{"formula": "Pd3Tl2Se2", "sg": "R-3m, #166", "case": "r2SCAN structure", "xc": "r²SCAN + Boltzmann transport with a constant mean free path", "remark": "this method missed its lab check; the bands' parts of the mean Hall coefficient nearly cancel, so unequal scattering could change even its sign", "weak-field ordinary Hall coefficient at 295 K with the magnetic field along the a axis [×10⁻¹⁰ m³/C]": -0.413, "low-field ordinary R_H (295 K, H ∥ c) [×10⁻¹⁰ m³/C]": -2.33, "ordinary ⟨R_H⟩ (295 K, B → 0, orientation average) [×10⁻¹⁰ m³/C]": -1.05}
{"formula": "LaAuSn", "sg": "P63mc", "case": "r2SCAN structure", "xc": "r²SCAN + Boltzmann transport with a constant mean free path", "remark": "this method missed its lab check; its Fermi surface is small, so slight doping could change this greatly", "weak-field ordinary Hall coefficient at 295 K with the magnetic field along the a axis [×10⁻¹⁰ m³/C]": 2.21, "low-field ordinary R_H (295 K, H ∥ c) [×10⁻¹⁰ m³/C]": 273, "ordinary ⟨R_H⟩ (295 K, B → 0, orientation average) [×10⁻¹⁰ m³/C]": 92.5}